DFT results

ordered Hf0.5Zr0.5Si [Amm2], Ge substituting for Si (Ge_Si) (next to 4 Hf, 2 Si and 3 Zr), 1 out of 12 / PBEsol / average DOS within approximately ±0.4 eV of the Fermi level 0.319 states/eV per atom
Al4Au3AgS2Te6 [P1] / HSE12 (remark: doubtful: it includes the strain energy of another functional's geometry) / mixing energy relative to Ag2Al2STe3 and Au2Al2STe3 in the P1 structure -3.585 meV/atom
InPd3 [Pm-3m], Zn substituting for In (Zn_In), 1 out of 8 / HSE06 / average DOS within approximately ±0.4 eV of the Fermi level 0.550 states/eV per atom
La5Si3O [Fmmm], Sb substituting for Si (Sb_Si) (9-fold site), 1 out of 12 / SevenNet-0 (machine-learned potential) / substitution energy E_sub -0.76 eV
BaCaCdAs2 [Cmc21], K substituting for Ba, 1 in 6 / PET-OMAD-S (machine-learned potential) / substitution energy E_sub 1.65 eV
RhNaSe2 [R-3m], (11-20) facet, 9.4 Å thick / LDA (remark: doubtful: it includes the strain energy of another functional's geometry) / E_surf 1.01 J/m2
thortveitite-type Sc2Ge2O7 [C2/m], Sn substituting for Sc (Sn_Sc), 1 out of 6 / HSE06 / calculated widest gap in the density of states around EF 2.859 eV / calculated highest occupied to lowest unoccupied eigenvalue gap 0.996 eV / net spin magnetisation per cell 1 Bohr magnetons / maximum local spin moment 0.248 Bohr magnetons
Sc3Hf3MnTeSe [P-6] / MACE-MPA-0 (machine-learned potential) / volume per atom 20.6 Å³/atom
BaOsFeO6 [P312], (11-20) surface, 10.2 Å film / PBEsol (remark: doubtful) / E_vac − E_VBM 5.27 eV
AgMgCl3 [R-3], neutral Ag vacancy (V_Ag), 40-atom host supercell / r²SCAN / mean radial displacement of the defect's first coordination shell (positive outward) -0.067 Å / displacement d_max of the most displaced host atom 2.430 Å
Si2CGe [Pmm2], neutral Si vacancy (site 5 of 6), 48-atom cell, from the pure elements / PBEsol / E_f -1.01 eV
Ti2VMo5N4 [Pmm2], neutral N interstitial, 24-atom cell / TPSS / average DOS within approximately ±0.4 eV of the Fermi level 0.532 states/eV per atom
Ni7Fe5 [C2/m], (100) facet, 15.8 Å thick / HSE06 / electron work function 4.36 eV
MgTi2Nb [P4/mmm], (110) surface, 4.7 Å film / optB88-vdW / average DOS within approximately ±0.2 eV of the Fermi level 1.456 states/eV per atom
In6NP2As3 [P1], neutral P vacancy (V_P) (site 1 of 2), 24-atom host supercell, chemical potentials taken from the elemental phases / HSE06 (remark: doubtful: it includes the strain energy of another functional's geometry) / E_f 1.97 eV
GeSi3C [R-3m], (11-20) surface, 5.4 Å film / HISS / average DOS within approximately ±0.2 eV of the Fermi level 0.168 states/eV per atom
AlCoFe [P3m1], neutral Fe vacancy (V_Fe) (14-fold site), 36-atom host supercell, chemical potentials taken from the elemental phases / mBEEF (remark: doubtful: it includes the strain energy of another functional's geometry) / E_f 0.93 eV
Al4Ga2As5Sb [R3], Ge substituting for Al (Ge_Al) (next to 4 As), 1 out of 16 / HSE06 (remark: doubtful) / net spin magnetisation per cell 0.500 Bohr magnetons / maximum local spin moment 0.063 Bohr magnetons
ordered Hf0.5Zr1.5N [Cmmm], Nb substituting for Hf (Nb_Hf), 1 out of 4 / PBEsol+DMFT / highest long-lived on-site d-electron moment in the paramagnetic (PM) phase 0.087 Bohr magnetons / largest instantaneous d-shell magnetic moment 1.699 Bohr magnetons
BaNCOI [Pnma], (001) facet, 5.9 Å thick / TM (remark: doubtful: it includes the strain energy of another functional's geometry) / E_surf 0.32 J/m2
Y3AuZn2Al2Ga [Amm2] / LDA (remark: doubtful: it includes the strain energy of another functional's geometry) / mixing energy relative to Y3AuZn2Al3 and Y3AuZn2Ga3 in the P-62m structure -2.840 meV/atom
Ag3ZnIn3 [P63/mmc], (0001) surface, 11.1 Å film / HISS / electron work function 4.19 eV
Ga3PdSc4 [P4/mmm] / PET-OMat-S (machine-learned potential) / volume per atom 18.8 Å³/atom
SnCsF3 [Pnma] / PBEsol (remark: doubtful: this method may have relaxed the cell to another structure than the given one) / effective mass of electrons 1.08 m₀